{"formula": "H-terminated Si(001)-(2×1) apart from the reaction site, with one Ge atom in the nearest equivalent top-layer site not bonded to the reaction site", "case": "reaction Cl* + H* → HCl(g) (recombinative desorption) at neighbouring atoms of two dimers in one row (Si-Cl and Si-H), 2.36 nm² cell", "xc": "transition-state theory on rev-vdW-DF2//r2SCAN+rVV10", "remark": "r2SCAN+rVV10 missed its lab check on barriers; a lower path may exist; the saddle may be that of another motion", "base-10 logarithm of the barrier-crossing rate constant in s⁻¹ at 400 °C": -6.8, "base-10 logarithm of the barrier-crossing rate constant in s⁻¹ at 600 °C": -1.8, "base-10 logarithm of the barrier-crossing rate constant in s⁻¹ at 800 °C": 1.3, "base-10 logarithm of the barrier-crossing rate constant in s⁻¹ at 1000 °C": 3.4}
{"formula": "otherwise H-terminated 4H-SiC(000-1) with bilayer steps", "case": "reaction B(CH3)3(g) → B(CH3)2* + CH3* (dissociative adsorption) at two neighbouring atoms of a step's edge (bare Si and bare Si), 2.62 nm² cell", "xc": "transition-state theory on r2SCAN+rVV10", "remark": "this method missed its lab check on barriers; a spin crossing wasn't calculated", "common logarithm of the rate constant in s⁻¹ for the adsorbed reactant to cross the barrier at 1100 °C": 12.3, "common logarithm of the rate constant in s⁻¹ for the adsorbed reactant to cross the barrier at 1350 °C": 12.4, "common logarithm of the rate constant in s⁻¹ for the adsorbed reactant to cross the barrier at 1600 °C": 12.5}
{"formula": "hydroxylated α-cristobalite SiO2(101) (4.9 OH/nm², single silanols)", "case": "etch step (*O)3Si(OCH3) + HF(g) + H2O(g) → (*O)3SiF + CH3OH(g) + H2O(g) (HF replacing OCH3, with H2O as the proton's relay), 1.63 nm² cell", "xc": "transition-state theory on RPBE//r2SCAN+rVV10", "remark": "r2SCAN+rVV10 missed its lab check on barriers", "log10 of the rate constant in s⁻¹ for passage from the adsorbed state through the TS at 25 °C": -16.3, "log10 of the rate constant in s⁻¹ for passage from the adsorbed state through the TS at 250 °C": -4.7, "log10 of the rate constant in s⁻¹ for passage from the adsorbed state through the TS at 600 °C": 1.4}
{"formula": "H/Si(110) at a coverage of one H on every top-layer Si atom", "case": "etch step (*Si)(*SiH)2SiH + HF(g) + H2O(g) → (*Si)(*SiH)SiHF + *SiH2 + H2O(g) (HF breaking the Si-Si chain bond, with H2O as the proton's relay), 1.25 nm² cell", "xc": "transition-state theory on HSE06-D3(BJ)//r2SCAN+rVV10 with a ωB97M-V cluster correction", "remark": "r2SCAN+rVV10 missed its lab check on barriers; a lower path may exist", "log10 of the rate constant in s⁻¹ for passage from the adsorbed state through the TS at 25 °C": -26.8, "log10 of the rate constant in s⁻¹ for passage from the adsorbed state through the TS at 250 °C": -10.9, "log10 of the rate constant in s⁻¹ for passage from the adsorbed state through the TS at 600 °C": -2.5}
{"formula": "−3.0% in-plane-strained GaN(0001) surface covered with H apart from the reacting site", "case": "reaction NH2* + H* → NH3(g) (recombinative desorption) at two neighbouring top atoms (Ga-NH2 and Ga-H), H on three top atoms in four, 0.99 nm² cell", "xc": "transition-state theory on r2SCAN+rVV10", "remark": "this method missed its lab check on barriers; the products lie above the transition state; the surface rearranged as it relaxed", "base-10 logarithm of the barrier-crossing rate constant in s⁻¹ at 700 °C": 5.0, "base-10 logarithm of the barrier-crossing rate constant in s⁻¹ at 900 °C": 6.5, "base-10 logarithm of the barrier-crossing rate constant in s⁻¹ at 1100 °C": 7.6}
{"formula": "amorphous HfO2 surface with an OH density of 6.7 nm⁻²", "case": "reaction O-H* + O-Hf(NEtMe)3* → (O)2Hf(NEtMe)2* + HNEtMe (later ligand exchange; following O-H* + Hf(NEtMe)4 → O-Hf(NEtMe)3* + HNEtMe; the grafted Hf is bonded to two O and one OH of the surface), 1.19 nm² cell", "xc": "transition-state theory on HSE06-D3(BJ)//r2SCAN+rVV10", "remark": "r2SCAN+rVV10 missed its lab check on barriers; one patch of a glass that a learned potential made; the products lie above the transition state", "log10[k(100 °C)/s⁻¹], starting from the first state of the path": 9.4, "log10[k(200 °C)/s⁻¹], starting from the first state of the path": 10.0, "log10[k(300 °C)/s⁻¹], starting from the first state of the path": 10.4, "log10[k(400 °C)/s⁻¹], starting from the first state of the path": 10.6}
{"formula": "unpassivated Rh(111) surface", "case": "reaction N2H4 → NHNH2* + H* (dissociative adsorption), 0.99 nm² cell", "xc": "transition-state theory on RPBE//r2SCAN+rVV10", "remark": "r2SCAN+rVV10 missed its lab check on barriers; its electronic state is in doubt; r2SCAN+rVV10's magnetism here may be an artefact", "common logarithm of the rate constant in s⁻¹ for the adsorbed reactant to cross the barrier at 100 °C": 3.8, "common logarithm of the rate constant in s⁻¹ for the adsorbed reactant to cross the barrier at 200 °C": 5.7, "common logarithm of the rate constant in s⁻¹ for the adsorbed reactant to cross the barrier at 300 °C": 7.0, "common logarithm of the rate constant in s⁻¹ for the adsorbed reactant to cross the barrier at 400 °C": 7.9}
{"formula": "H/Ge(110) at a coverage of one H on every top-layer Ge atom", "case": "etch step (*Ge)(*GeH)2GeF + HF(g) + H2O(g) → (*Ge)(*GeH)GeF2 + *GeH2 + H2O(g) (HF breaking the Ge-Ge chain bond, with H2O as the proton's relay), 1.36 nm² cell", "xc": "transition-state theory on rev-vdW-DF2//r2SCAN+rVV10", "remark": "r2SCAN+rVV10 missed its lab check on barriers", "log10 of the rate constant in s⁻¹ for passage from the adsorbed state through the TS at 25 °C": -22.2, "log10 of the rate constant in s⁻¹ for passage from the adsorbed state through the TS at 250 °C": -7.7, "log10 of the rate constant in s⁻¹ for passage from the adsorbed state through the TS at 600 °C": 0.1}
{"formula": "hydroxylated (0001) surface of α-Al2O3 with a bridging OH density of 15.3 nm⁻²", "case": "reaction O-AlMe(OiPr)* → O-AlHMe* + Me2C=O (β-hydride elimination; following O-H* + AlMe2(OiPr) → O-AlMe(OiPr)* + CH4; the grafted Al is bonded to one O and one OH of the surface), 1.37 nm² cell", "xc": "transition-state theory on rev-vdW-DF2//r2SCAN+rVV10", "remark": "not checked against measurements; a lower path may exist; the products lie above the transition state", "base-10 logarithm of the barrier-crossing rate constant in s⁻¹ at 100 °C": -14.7, "base-10 logarithm of the barrier-crossing rate constant in s⁻¹ at 200 °C": -8.7, "base-10 logarithm of the barrier-crossing rate constant in s⁻¹ at 300 °C": -4.8, "base-10 logarithm of the barrier-crossing rate constant in s⁻¹ at 400 °C": -2.0}
{"formula": "amorphous InGaZnO4 surface with an OH density of 6.9 nm⁻²", "case": "reaction O-Ga(NMe2)2* + H2O → O-Ga(NMe2)(OH)* + HNMe2 (co-reactant's ligand exchange; following O-H* + Ga(NMe2)3 → O-Ga(NMe2)2* + HNMe2; the grafted Ga is bonded to one O and one OH of the surface), 1.16 nm² cell", "xc": "transition-state theory on HSE06-D3(BJ)//r2SCAN+rVV10", "remark": "r2SCAN+rVV10 missed its lab check on barriers; a higher saddle may lie on the way; a lower path may exist; one patch of a glass that a learned potential made", "common logarithm of the rate constant in s⁻¹ for the adsorbed reactant to cross the barrier at 300 °C": 6.9, "common logarithm of the rate constant in s⁻¹ for the adsorbed reactant to cross the barrier at 400 °C": 7.7}
{"formula": "Sc-substituted GaN(0001) (one Sc at the closest equivalent top-layer position with no bond to the reaction site, surface otherwise H-covered)", "case": "reaction NH2* + H* → NH3(g) (recombinative desorption) at two neighbouring top atoms (Ga-NH2 and Ga-H), H on three top atoms in four, 1.05 nm² cell", "xc": "transition-state theory on RPBE//r2SCAN+rVV10", "remark": "r2SCAN+rVV10 missed its lab check on barriers; the products lie above the transition state; the surface rearranged as it relaxed", "base-10 logarithm of the barrier-crossing rate constant in s⁻¹ at 700 °C": 3.1, "base-10 logarithm of the barrier-crossing rate constant in s⁻¹ at 900 °C": 4.9, "base-10 logarithm of the barrier-crossing rate constant in s⁻¹ at 1100 °C": 6.2}
{"formula": "unpassivated Mo(110) surface", "case": "reaction Et* + H* → C2H6 (ligand's removal by adsorbed hydrogen; following C2H6 → Et* + H*), 1.12 nm² cell", "xc": "transition-state theory on RPBE//r2SCAN+rVV10", "remark": "not checked against measurements", "base-10 logarithm of the barrier-crossing rate constant in s⁻¹ at 100 °C": -2.4, "base-10 logarithm of the barrier-crossing rate constant in s⁻¹ at 200 °C": 1.1, "base-10 logarithm of the barrier-crossing rate constant in s⁻¹ at 300 °C": 3.4, "base-10 logarithm of the barrier-crossing rate constant in s⁻¹ at 400 °C": 5.1}
{"formula": "beta-Si3N4 (0001) surface, 6.0 NH2/nm² + 6.0 NH/nm²", "case": "reaction N-Hf(NMe2)3* + NH3 → N-Hf(NH2)(NMe2)2* + HNMe2 (co-reactant's ligand exchange; following N-H* + Hf(NMe2)4 → N-Hf(NMe2)3* + HNMe2; the grafted Hf is bonded to one NH and one NH2 of the surface), 1.50 nm² cell", "xc": "transition-state theory on ωB97M-V//r2SCAN+rVV10", "remark": "r2SCAN+rVV10 missed its lab check on barriers", "common logarithm of the rate constant in s⁻¹ for the adsorbed reactant to cross the barrier at 300 °C": 5.0, "common logarithm of the rate constant in s⁻¹ for the adsorbed reactant to cross the barrier at 400 °C": 6.2}